DFT results

| compound | symmetry | system | method | remark | result |
|---|---|---|---|---|---|
| monoclinic hafnium oxide | - | tantalum-for-hafnium substitution adjacent to hydrogen in an interstitial position (Ta_{Hf}–H_{i}), charge -1, spin 1/2, about C1 symmetry | r²SCAN on HSE06 geometries | - | net spin magnetization summed over all H sites 0.00 electrons; net spin magnetization summed over all Hf sites 0.09 electrons; net spin magnetization summed over all O sites 0.23 electrons; net spin magnetization summed over all Ta sites 0.67 electrons |
| HfSiO4 | I41/amd | Si on Hf's site next to interstitial H, charge +2, spin 1/2, about C1 symmetry | DFT-HSE06 | - | net spin magnetization summed over all H sites 0.00 electrons; net spin magnetization summed over all Hf sites -0.01 electrons; net spin magnetization summed over all O sites 1.03 electrons; net spin magnetization summed over all Si sites -0.01 electrons |
| m-zirconia | - | niobium-for-zirconium substitution adjacent to hydrogen in an interstitial position (Nb_{Zr}–H_{i}), charge +1, spin 1/2, about C1 symmetry | PBEsol on HSE06 geometries | - | net spin magnetization summed over all H sites 0.02 electrons; net spin magnetization summed over all Nb sites 0.66 electrons; net spin magnetization summed over all O sites 0.22 electrons; net spin magnetization summed over all Zr sites 0.10 electrons |
| ordered Hf0.5Zr0.5O2 | Pc | lanthanum-for-zirconium substitution adjacent to hydrogen in an interstitial position (La_{Zr}–H_{i}), polar orthorhombic phase, Hf and Zr in alternate (001) planes, charge -1, spin 1/2, about C1 symmetry | DFT-HSE06 | this charge is never the stable one | net spin magnetization summed over all H sites 0.01 electrons; net spin magnetization summed over all Hf sites 0.10 electrons; net spin magnetization summed over all La sites 0.00 electrons; net spin magnetization summed over all O sites 0.30 electrons; net spin magnetization summed over all Zr sites 0.59 electrons |